Calculated properties

a short-circuited TiN(111)/Al0.67Sc0.33N(0001)/TiN(111) capacitor with a wurtzite film and Ti-terminated electrodes (8 cation planes thick, ordered alloy with zigzag chains of the rarer cation, rock-salt TiN strained to fit the film, single domain, with Y in place of all the outermost cations at its top interface, polarized toward the top interface, planes counted from the interface that the polarization points away from) was studied in r2SCAN+rVV10 (remark: not checked against measurements; the electrode is strained by up to 5.6%; an interface reacted), where its density of states at the Fermi level in cation plane 1 equals 0.060 per eV per cation, its density of states at the Fermi level in cation plane 2 equals 0.0076 per eV per cation, its density of states at the Fermi level in cation plane 3 equals 0.00083 per eV per cation, its density of states at the Fermi level in cation plane 4 equals 0.00018 per eV per cation, its density of states at the Fermi level in cation plane 5 equals 0.00066 per eV per cation and its density of states at the Fermi level in cation plane 6 equals 0.0060 per eV per cation.